Simulation summary

AuF6Pt (C2/c) by r²SCAN → E_VBM − E_VBM(opposite spin) 0.22 eV, E_CBM(opposite spin) − E_CBM 1.78 eV
AgCFeSc2 (P4/mmm) by r²SCAN → total magnetic moment per atom 0.0 μ_B/atom
Mn2GeO4 (Imma) by r2SCAN+U → Mn 3d orbital occupancy per atom 5.2, normalized first moment of the occupied Mn 3d projected density of states about the VBM -3.08 eV, Ge 4s orbital occupancy per atom 0.6, normalized first moment of the occupied Ge 4s projected density of states about the VBM -9.41 eV, Ge 4p orbital occupancy per atom 1.0, normalized first moment of the occupied Ge 4p projected density of states about the VBM -6.35 eV
Ca2NiIr4Ge3 (P-4m2) by r²SCAN → V_zz(Ca) -0.80 ×10²¹ V/m², asymmetry parameter of the electric field gradient at Ca 0.74, unsigned quadrupole coupling constant (QCC) of Ca 0.791 MHz, highest nuclear quadrupole resonance frequency of calcium 0.160 MHz, V_zz(Ni) 1.27 ×10²¹ V/m², asymmetry parameter of the electric field gradient at Ni 0.00
NaYZrS4 (P2/m) by r²SCAN → V_zz(Na) 0.24 ×10²¹ V/m², asymmetry parameter of the electric field gradient at Na 0.70, unsigned quadrupole coupling constant (QCC) of Na 0.604 MHz, highest nuclear quadrupole resonance frequency of sodium 0.326 MHz, V_zz(Y) 2.85 ×10²¹ V/m², asymmetry parameter of the electric field gradient at Y 0.02
AgSn3Sr2Zn4 (P-4m2) by r²SCAN → electronic density of states N(E_F) with SO coupling 0.30 per eV per atom
Ag2AlSr (P6_3/mmc) by r²SCAN → resistivity–mean free path product along the worst axis 34.4 ×10⁻¹⁶ Ω m²
Mo4GaSiC2 (P-6m2) by r²SCAN → volume-normalized absorption cross section of a small nanosphere in water (400–700 nm) 14 μm²/μm³, volume-normalized absorption cross section of a small nanosphere in water (700–1350 nm) 4.6 μm²/μm³
Mo3TiV3 (P-1) by r²SCAN → average net Bader charge per Ti atom 1.08 e, average net Bader charge per V atom 0.36 e, average net Bader charge per Mo atom -0.72 e
I6TiU (C2/m) by r2SCAN+U+rVV10 shifted to the HSE06 gap → photon energy at which the direct absorption coefficient reaches 10 μm⁻¹ 1.80 eV, ideal solar cell efficiency for a 0.5 μm thick absorber with direct absorption only 26.9 %
Ni6Sc3Si2 (Im-3m) by r²SCAN → elastic tensor component C11 232 GPa, elastic tensor component C12 107 GPa, elastic tensor component C44 106 GPa
Tl4I3F (Immm) by r2SCAN+rVV10 → V/N 38 A^3/atom